Simulation summary

r²SCAN+rVV10 run on TaON (C2/m) finished: DFT (r2SCAN+rVV10) work of adhesion to the silver (001) surface = 0.74 J/m², interface energy with Ag(001) (r2SCAN+rVV10) = 1.72 J/m², adhesion-to-cohesion ratio for contact with silver (001) at the r²SCAN-rVV10 level = 0.29
r²SCAN+rVV10 run on ordered In0.5Ga0.5AlO3 (#15) finished: DFT (r2SCAN+rVV10) work of adhesion to the silver (001) surface = 0.69 J/m², interface energy with Ag(001) (r2SCAN+rVV10) = 1.38 J/m², adhesion-to-cohesion ratio for contact with silver (001) at the r²SCAN-rVV10 level = 0.27
r²SCAN+rVV10 run on Ca3SbI3 (I4132) finished: DFT (r2SCAN+rVV10) work of adhesion to the silver (001) surface = 0.75 J/m², interface energy with Ag(001) (r2SCAN+rVV10) = 0.88 J/m², adhesion-to-cohesion ratio for contact with silver (001) at the r²SCAN-rVV10 level = 0.30
r²SCAN+rVV10 run on HgCd2O3 (mercury cadmium oxide) (#166) finished: DFT (r2SCAN+rVV10) work of adhesion to the silver (001) surface = 1.05 J/m², interface energy with Ag(001) (r2SCAN+rVV10) = 0.93 J/m², adhesion-to-cohesion ratio for contact with silver (001) at the r²SCAN-rVV10 level = 0.41
r²SCAN+rVV10 run on SrCuScTe3 (Cmcm) finished: DFT (r2SCAN+rVV10) work of adhesion to the silver (001) surface = 0.78 J/m², interface energy with Ag(001) (r2SCAN+rVV10) = 1.00 J/m², adhesion-to-cohesion ratio for contact with silver (001) at the r²SCAN-rVV10 level = 0.31